Crystal, Space group, Theory, Calculated band gap [eV]
AlInZnO₄, "P2/m, #10", r2SCAN, 2.30